Calculated properties

DFT-r2SCAN gives MnNi2Ga3 (P4/mmm) (on the lattice of MnNi2Al3) an average DOS within approximately ±0.4 eV of the Fermi level of 0.438 states/eV per atom, a G_H of 51.07 GPa, a Hill-averaged Young's modulus of 137.1 GPa, a C11 of 175.4 GPa, a C12 of 120.5 GPa and a C13 of 136.1 GPa.
DFT-PBEsol predicts that orthorhombic Al₂GeP₄Sn (Amm2, No. 38) (ordered, space group Amm2, 100% unlike pairs) has an average DOS within approximately ±0.4 eV of the Fermi level of 0.216 states/eV per atom and an energy per atom referenced to the Fmm2 atomic arrangement of 4.950 meV atom⁻¹.